Calculations on CaScCuSe$_{3}$ (P2$_{1}$/m) with HSE06 yield a mean distance from Sc to its 6 nearest neighbours of 2.718 Å.